compound & method & remark & adsorption energy (negative if bound) [eV] & formation energy (against CH4(g) and H2(g)) [eV] \\
\hline
cyclic adsorbate cyclo[C(CH$_2$CH$_3$)CH$_2$CH$_2$CH$_2$CH] on a Ru(10$\bar{1}$1) slab & rev-vdW-DF2 & this method missed its lab check & -1.72 & 4.16 \\